Q: What does r²SCAN give for a Ga dangling bond (backed by two As and one O) with added H near the interface of Al2O3 on cation-terminated In0.5Ga0.5As(001) (interface 2: In0.5Ga0.5As(001)/Al2O3, lower In0.5Ga0.5As face, cation termination, 0.3 Å into In0.5Ga0.5As) (remark: one site in one model; shallow levels aren't counted; a lower structure may be missing)?
A: The sole stable charge state within the In0.5Ga0.5As band gap is 0.00 e.